Computed values

r2SCAN gives SiGe:Zn (F-43m, [Zn] = 1.5×10²¹ cm⁻³, 6.25% of the Ge sublattice) (ordered alloy, neutral dopants in a periodic supercell, undoped r2SCAN lattice parameters, without SOC) (remark: the same calculation in HSE06 missed its lab check) a calculated ΔEg (undoped host, same hole density, jellium background) of 0.064 eV, a m*h,opt of the undoped host at matched carrier density with jellium compensation of 0.394 m_0 and an unscreened intraband plasma energy ħω_p of the undoped host cell charged with an equal number of holes in jellium of 3.20 eV.
HSE06 gives Pd in an interstitial position in c-BN (using elemental reference phases for the atomic chemical potentials) (remark: a lower state may be missing; a hybrid suits this metal reservoir poorly; not checked against measurements) a formation energy (charge +3, Fermi level at VBM) of 13.07 eV and a formation energy (charge +2, Fermi level at VBM) of 13.57 eV.
HISS predicts that an N dangling bond (backed by two Si) with added H near the interface of Si3N4 on Si(001) (0.1 Å into the amorphous Si3N4 from interface 2) (remark: one site in one model; a lower structure may be missing; not checked against measurements) has a reaction energy ΔE for passivation with a reservoir of H2 molecules (Fermi level in the middle of the silicon band gap, negative when exothermic) of -2.16 eV.
r2SCAN gives an In atom (neighbours O at 2.13, 2.16, 2.17 and 2.28 Å; H at 1.75 Å; nearest metal Ga at 3.16 Å; 1.75 Å from the defect) at two interstitial H from a split H2 (charge 0; as one H on metal and a hydroxyl; the metals nearest to either H are In at 1.7 Å, Zn at 2.5 Å, Ga at 2.6 Å, In at 2.6 Å and Ga at 3.0 Å) in amorphous multicomponent oxide with In, Ga and Zn cations in a mole ratio of 2:1:1 (remark: not checked against measurements; a learned potential made the glass; the structure isn't a minimum in HSE06; with the core hole its sign may differ) an initial-state contribution to the In 1s binding energy shift from the average over In atoms in the defect-free film of -0.04 eV and an initial-state chemical shift of the In 1s XPS binding energy from the same atom's defect-free value of -0.60 eV.
G0W0@ωB97X-D3(BJ)//ωB97X-D3(BJ) gives gaseous MoCl4(OiPr) (name: tetrachloro(isopropoxo)molybdenum) (remark: not checked against measurements) a binding energy of occupied level 13, counted from the highest, with levels of like energy grouped of 13.3 eV, a binding energy of occupied level 14, counted from the highest, with levels of like energy grouped of 13.7 eV, a binding energy of occupied level 15, counted from the highest, with levels of like energy grouped of 13.8 eV, a binding energy of occupied level 16, counted from the highest, with levels of like energy grouped of 13.9 eV, a binding energy of occupied level 17, counted from the highest, with levels of like energy grouped of 14.3 eV and a binding energy of occupied level 18, counted from the highest, with levels of like energy grouped of 14.4 eV.
HSE06 ΔSCF on r²SCAN geometries predicts that an O atom (neighbours Zn at 2.06 Å (which has 4 O), Zn at 2.08 Å (4 O), In at 2.13 Å (4 O), In at 2.17 Å (5 O); 2.64 Å from the defect) at an O vacancy holding one H (charge +1; as H on metal; the missing O was bonded to 1 In and 3 Zn; nearest metals Zn at 1.7 Å, Zn at 2.2 Å, In at 2.2 Å, Zn at 2.5 Å and Zn at 3.2 Å) in a-In-Zn-O (cation ratio In:Zn = 1:3) (remark: not checked against measurements; a learned potential made the glass; without the cell's charged background, about 0.2 eV higher per unit of positive charge) has an O 1s chemical shift in binding energy, referenced to the average of all O sites in the defect-free film of 0.60 eV.
r²SCAN+rVV10 predicts that a surface Ir atom (bonded to 9 Ir, and to I of the adsorbate; 0.1 Å above the adsorbate-free surface's top heavy atom) beside intact adsorbed HI on adsorbate-free Ir (111) facet (surface concentration Γ = 0.98 nm⁻²) (remark: at best metastable, as a reacted form is lower) has a shortest Ir–Ir bond length of 2.72 Å, a longest Ir–Ir bond length of 2.75 Å and an Ir–I bond length to the adsorbate of 2.66 Å.
r²SCAN-D4//ωB97X-D3(BJ) predicts that the gas-phase ligand transfer Mo(allyl)Cp(CO)2 + SiCl4 → MoCpCl(CO)2 + SiCl3CH2CHCH2 (remark: not checked against measurements) has a ΔH_rxn at 298 K of 89.4 kJ/mol.
rev-vdW-DF2 predicts that subsurface P_i in PtSi(011) (Si termination) (cell axes with b < a < c, 1.3 P/nm², most stable site within the top 2.37 Å) (remark: metastable, as a structure with a displaced host atom lies over 1 eV lower) has a perpendicular height of phosphorus measured from the outermost atoms of the clean surface of -2.39 Å, a distance from the phosphorus atom to its nearest silicon neighbor of 2.20 Å, a distance from the phosphorus atom to its nearest platinum neighbor of 2.42 Å and a Bader net atomic charge Q(P) of -0.63 e.
HISS gives a pair made of an O vacancy defect and F replacing O in low quartz (SiO2) (overall spin moment 0 μB when the defect charge is +3, 1 μB when it is +2, metastable arrangement when it is +2) (remark: one charge is never the lowest (negative U); the pair isn't bound at some charges; an unsure charge correction; one vibration describes it poorly; from an extrapolated curve; such values missed their lab check) a Huang–Rhys factor for lattice relaxation after the charge-state change +3 → +2, evaluated in charge state +2 of 200.
r²SCAN+rVV10 gives rock salt Zn0.67Mg0.33O with Se on 2.08% of the anion sites (unstressed, disorder represented by a single Zn32Mg16O47Se quasirandom cell) a mean qB(Zn) of 1.31 e, a mean qB(Mg) of 1.75 e, a mean qB(O) of -1.47 e and a mean qB(Se) of -0.86 e.
HISS predicts that a Si dangling bond (backed by two Si and one Ge, a centre of the Pb family) with added O near the interface of SiO2 on Si0.75Ge0.25(001) strained to Si (0.9 Å into the Si0.75Ge0.25 from interface 1) (remark: one site in one model; one charge is only metastable; a lower structure may be missing; the passivant also bonds to other atoms; includes a wider rearrangement of the stack; its rebonding leaves an atom further out short of a bond; the same calculation in HSE06 missed its lab check) has an Et − Ev (0/-1), Si0.75Ge0.25 of 1.24 eV.
r2SCAN predicts that a Ga atom (bonded to 5 O; to 4 O without the defect; 2.51 Å from the defect) at interstitial H (charge +1; as a hydroxyl; nearest metals Ga at 2.5 Å, Ga at 2.5 Å, Zn at 2.9 Å, In at 3.0 Å and In at 4.0 Å) in amorphous multicomponent oxide with In, Ga and Zn cations in a mole ratio of 1:2:1 (remark: such values missed their lab check; a learned potential made the glass; includes a lasting rearrangement of the glass; the sign means little, as η is near 1) has a ⁷¹Ga quadrupole coupling C_Q (eQV_zz/h) of 20.2 MHz and a η (EFG) of 0.98.
HSE06 ΔSCF on r²SCAN+rVV10 geometries predicts that an Al atom (bonded to 3 C, and to O of the surface) of intact adsorbed Al2Me6 on hydroxylated α-Al2O3(0001) (15.3 bridging OH/nm²) (surface concentration Γ = 0.73 nm⁻²) (remark: its lab check passed, but had no case like this; partly dissociated, with a bond stretched by over 18%; its calibration, in a metal, may not carry over) has an Al 2p3/2 core-level binding energy (CLBE, from the surface's pre-adsorption vacuum level, aligned to one measured peak) of 77.11 eV.
transition-state theory on HSE06-D3(BJ)//r²SCAN+rVV10 predicts that the etch step (*NH)2(*O)SiF + HF(g) + H2O(g) → (*NH)(*O)SiF2 + *NH2 + H2O(g) (HF breaking the Si-N back bond, with H2O as the proton's relay) on amorphous Si2N2O surface bearing 1.7 NH2 groups, 3.4 OH groups and 3.4 NH groups per square nanometer (cleaving the 1.71 Å bond of the Si initially bound to F, O, N and N at 1.59, 1.64, 1.69 and 1.71 Å, respectively, 1.18 nm² slab cell) (remark: r2SCAN+rVV10 missed its lab check on barriers; a higher saddle may lie on the way; a proton is already shared or passed in the adsorbed state; its edge-sharing tetrahedra may be unusually reactive; one patch of a glass that a learned potential made; one site of one small amorphous model; the surface is metastable, as it has a lower form) has a base-10 logarithm of the first-order rate constant in s⁻¹ for reaction of the adsorbed reactant at 25 °C of -9.6, a base-10 logarithm of the first-order rate constant in s⁻¹ for reaction of the adsorbed reactant at 250 °C of -0.5 and a base-10 logarithm of the first-order rate constant in s⁻¹ for reaction of the adsorbed reactant at 600 °C of 4.2.
r²SCAN+rVV10//rev-vdW-DF2 gives the reaction TiCpCl3* → Ti(cyclo[CCHCHCHCH])Cl3* + H* on Al-terminated γ-TiAl(110) precovered with 7.3 Cl per nm² (1.37 nm² cell) (remark: the same calculation in rev-vdW-DF2 missed its lab check on clean surfaces' barriers; the surface itself rearranges; the energy of spin polarization is rev-vdW-DF2's; the layer rearranges into a lower form than its reference; counts from the reactant's rearranged layer; the top may be too high, as its layer is in a higher form than the reactant's; the search may have missed a lower arrangement of the layer; may include a further rebuilding of the surface; the layer is metastable; the slab's lower magnetic state isn't used) a transition-state energy relative to the adsorbed reactant of 1.29 eV.
LDA on r²SCAN+rVV10 geometries predicts that a slab model of the tetragonal ZrO2 (101) surface (P42/nmc, free-standing, 6 cation layers) (indexed on a 3.6 × 3.6 × 5.2 Å cell, bare, doped with 1 Ta for Zr and 1 N for O per 45 Å² cell, dopants in the middle layers) (remark: not checked against measurements) has a doping energy with monoclinic TaON as Ta reservoir and monoclinic ZrO2 as product phase of 0.760 eV per Ta and an unsigned change in vacuum-level step relative to the undoped film of 0.08 eV.
LAK on r²SCAN geometries predicts that an In atom (with a share of the trapped electrons; neighbours O at 2.09, 2.14, 2.21 and 2.22 Å; nearest metal In at 3.16 Å; 4.34 Å from the defect) at interstitial H (charge -1; as a hydroxyl; nearest metals In at 2.5 Å, In at 2.7 Å, In at 2.8 Å, In at 2.9 Å and In at 2.9 Å) in amorphous In2O3 (a-In2O3) (remark: such values missed their lab check, which had only other elements; a learned potential made the glass; it may ionize in a larger cell; metals trap two of the electrons, and in HSE06 such forms are almost never as stable as charge +1; includes a lasting rearrangement of the glass) has a ¹¹⁵In C_Q of 226 MHz and a η (EFG) of 0.28.
HSE06 gives a pair made of a Ga vacancy defect and B replacing Ga in zinc-blende GaAs (charge -1, spin 1, about Cs symmetry, nucleus: As with 3 Ga at 2.44 to 2.46 Å, 3.78 Å from the atom with the most spin, mean of 2 alike) (remark: rough, as it's sensitive to the k-mesh) a CQ(⁷⁵As) of 58.8 MHz and a quadrupole asymmetry parameter of 0.09.
r²SCAN+rVV10 with HSE06 band edges predicts that As replacing Al in ordered Ga0.5Al0.5Sb (space group P-4m2) (alloy with ordered site occupancies, growth conditions best suited to forming the defect, μ_As − μ_As(elemental) = -0.74 eV, μ_Al − μ_Al(elemental) = -0.48 eV) (remark: not checked against measurements) has a formation energy (charge +2, Fermi level at VBM) of 1.26 eV, a formation energy (charge +1, Fermi level at VBM) of 1.47 eV, a formation energy (charge 0, Fermi level at VBM) of 2.10 eV, a formation energy (charge -1, Fermi level at VBM) of 3.60 eV, a formation energy (charge -2, Fermi level at VBM) of 5.02 eV and a formation energy (EF = Eg/2) of 2.02 eV.
DD-PBE0 on HSE06 geometries gives a pair made of H in an interstitial position and Ba replacing Hf in monoclinic HfO2 (charge 0, spin 1/2, about C1 symmetry, nucleus: Hf with 7 O at 2.00 to 2.77 Å, 2.77 Å from the atom with the most spin) (remark: this charge is never the stable one) a ∫(ρ↑ − ρ↓) dV over the atom's Voronoi cell of -0.009 electrons.
r²SCAN+rVV10 on rev-vdW-DF2 geometries gives an ordered monolayer of the alcohol C4H10O (R-OH → RO* + H*, R = butyl, H* on a surface anion) on bare La2O3(0001) in its hexagonal polymorph (remark: this kind of calculation missed its lab check; at one density or more, includes a rearrangement of the surface) a SAM packing density with the lowest energy per adsorbate (2.99 vs 3.74 vs 4.99) of 3.74 molecules/nm².
r2SCAN gives a pair made of Y replacing Hf and Ta replacing Hf in ordered Hf0.5Zr0.5O2 (space group Pc) (ordered alloy, ground-state structure in each charge state) (remark: the supercell may bias an open shell's anisotropy; not checked against measurements) a slope of defect formation energy vs. (001) biaxial tensile strain, charge state -1, Fermi level at VBM of -84 meV/% and a slope of defect formation energy vs. tensile strain, uniaxial stress along [100], charge -1, Fermi level at the valence band edge of -4 meV/%.
DD-PBE0 on HSE06 geometries predicts that a pair made of Mg replacing Ga and Mg replacing Ga in β-Ga2O3 (charge +1, spin 3/2, on the Ga site with 6 O at a mean 2.00 Å and the Ga site with 6 O at a mean 2.00 Å, about C1 symmetry, nucleus: Mg with 6 O at 2.01 to 2.15 Å, part of the defect, 3.58 Å from the atom with the most spin) (remark: the isotropic part lacks core polarization) has an isotropic hyperfine constant a(²⁵Mg) of 0.58 MHz and a b(²⁵Mg) = (A∥ − a)/2 of -0.07 MHz.